Simulation summary

Within DFT-HSE06, Ta incorporated on the Al sublattice in wurtzite aluminum nitride (charge +1, spin 1/2, about Cs symmetry, nucleus: Al with 4 N at 1.88 to 1.91 Å, 3.26 Å from the atom with the most spin) (remark: the isotropic part lacks core polarization) is found to have a ²⁷Al isotropic hyperfine coupling constant of 26.7 MHz and a ²⁷Al anisotropic hyperfine constant b (A∥ = a + 2b) of 2.27 MHz. Within DFT-HSE06, Hf incorporated on the Al sublattice adjacent to a vacant O site in alpha-alumina (R-3c) (charge -1, spin 1, about C1 symmetry, nucleus: Al with 5 O at 1.88 to 2.02 Å, 3.02 Å from the atom with the most spin) (remark: the ground state is unsure; the isotropic part lacks core polarization) is found to have a ²⁷Al isotropic hyperfine coupling constant of 67.0 MHz and a ²⁷Al anisotropic hyperfine constant b (A∥ = a + 2b) of 3.97 MHz.